Formula, Space group, Theory, Remark, Formation enthalpy [eV per atom]
Fe1 Ge1 Sn2 Sr1, No. 107, optB88-vdW, doubtful: it includes the strain energy of another functional's geometry, -0.29
Br1 Cl1 H4 Hg2 N2, No. 25, HSE06+D3(BJ), doubtful: it includes the strain energy of another functional's geometry, -0.42
Co2Pt3Ni3, Pm, DFT-r2SCAN, -, -0.11
Ag3 F7 Hf1, No. 160, revTPSS, -, -2.16
Ga5 Ni1 Ta1 Ti1, No. 123, DFT-HSE06, doubtful, -0.24
In3Al3P5Sb, P3m1, DFT-PBEsol, -, -0.27
C3H5AuClN, No. 11, SevenNet-l3i5+D3(BJ) (machine-learned potential), -, -0.11
Cu3 Fe1, No. 63, SCAN+rVV10, doubtful: it includes the strain energy of another functional's geometry, 0.14
Co1 Ni4 Pd3, No. 65, RPA@PBEsol, doubtful: it includes the strain energy of another functional's geometry, -0.03
Ga2 Hg2 Y1, No. 139, AM05, doubtful: it includes the strain energy of another functional's geometry, -0.28
Co1 Fe4 In5, No. 123, SevenNet-l3i5 (machine-learned potential), -, 0.27
Hg2 In3 Li3 Se8, No. 81, PET-OMat-S (machine-learned potential), -, -0.71
Ba1 Ca2 Sn1, No. 63, MACE-MPA-0 (machine-learned potential), doubtful: it relaxed to a cell whose proportions differ from the given one's by over 8%, -0.47
Tl3NbO4, I-42m, DFT-r2SCAN, -, -1.67
P1 Ru1 Ta1, No. 62, BEEF-vdW, doubtful: it includes the strain energy of another functional's geometry, -0.76
Ag1 Al1 Ga4 Se8, No. 111, DFT-HSE06, doubtful: it includes the strain energy of another functional's geometry, -0.71
Ga4 Gd1 O12 Y3, No. 6, DFT-PBEsol, -, -2.80
Cl2 F1 Ge1, No. 139, PET-MAD-S 1.6 (machine-learned potential), -, -1.29
Ga4N2AsSb, P3m1, MACE-MPA-0 (machine-learned potential), -, -0.11
Hf1 Pt2 Y1, No. 123, MACE-MPA-0 (machine-learned potential), -, -1.11
La1 P1 Pd1, No. 194, DFT-r2SCAN, -, -1.45
Ag8 Co1, No. 139, PET-OMat-S (machine-learned potential), -, 0.15
Al5 Co2 Ni2 W1, No. 160, DFT-PBEsol, -, -0.37
Co1 Ge1 O2, No. 8, r²SCAN+rVV10, not the ground state, -1.17
Cu1 Pd1 Tl1 Zr1, No. 216, OFR2, -, -0.30
Ge5S2SeTe2, I4mm, DFT-r2SCAN, -, -0.05
In2 Mg1 Sn2 Zn1, No. 72, SOGGA11, doubtful: it includes the strain energy of another functional's geometry, -0.10
La1 O6 Ru1 Sb1, No. 149, vdW-DF-cx, -, -2.03
AgAlTiTe4, I-4, MACE-MPA-0 (machine-learned potential), -, -0.39
As3 P1 Si4 Ta2 V2, No. 107, DFT-r2SCAN, -, -0.50
Cd4 Se1 Te4 Zn1, No. 8, PET-MAD-S 1.6 (machine-learned potential), -, -0.62
C2 Hf3 N2 Ru1, No. 166, RPA@r²SCAN, -, -1.01